First-principles data

Crystal; Space group; Case; Theory; Remark; Result
MgO; Fm-3m; Li on Mg's site next to a vacancy of O, charge +1, atom: O with 5 Mg at 2.03 to 2.13 Å and 1 Li at 2.15 Å, 2.1 Å from the defect; PBEsol ΔSCF on r2SCAN geometries; such values missed their lab check; O 1s binding energy shift with respect to the pristine bulk 0.09 eV
a-SiO2/a-InGaZnO4 stack (model 2); -; "O atom (bonded to 3 Si at 1.77 to 1.78 Å; 2.0 Å from the defect's centre; 5.9 Å into the amorphous SiO2 from the interface) at an O vacancy (charge +2; 5.7 Å into the amorphous SiO2 from the interface) in a stack"; r2SCAN ΔSCF on HSE06 geometries; "atoms' shifts narrowly missed their lab check; one small model of the interface; atoms move off their sites; includes this model's interface dipole"; O 1s core-electron binding energy shift (ΔCEBE), zeroed at the interior average of the amorphous InGaZnO4 film without the defect 5.00 eV
amorphous In-Zn-O with In:Zn = 1:1; -; "O atom (neighbours Zn at 1.95 Å (which has 4 O), Zn at 1.99 Å (4 O), In at 2.11 Å (5 O), Zn at 2.21 Å (5 O); 3.24 Å from the defect) at an O vacancy holding one H (charge -1; as H on metal; the missing O was bonded to 1 In and 2 Zn; nearest metals Zn at 1.8 Å, In at 2.4 Å, Zn at 2.4 Å, In at 3.4 Å and Zn at 3.7 Å)"; HSE06 ΔSCF on r2SCAN geometries; "not checked against measurements; a learned potential made the glass; it may ionize in a larger cell; metals trap two of the electrons, and in HSE06 such forms are almost never as stable as charge +1; without the cell's charged background, about 0.2 eV higher per unit of positive charge"; O 1s XPS binding energy shift vs. the mean over O atoms in the defect-free film -0.36 eV
hydroxylated bixbyite In2O3(111) surface with 3.4 bridging OH groups per nm²; -; "O atom (in CHO2; bonded to C, and to In of the surface; accepting an H bond from O; one of 2 alike) of reacted HCOOH (split into CHO2 (on In) and H (on O)), coverage 0.56 per nm²"; PBEsol ΔSCF on r2SCAN+rVV10 geometries; "not checked against measurements; other products may be lower"; O 1s BE shift (reference: O attached to C in HCOOH vapor) -2.37 eV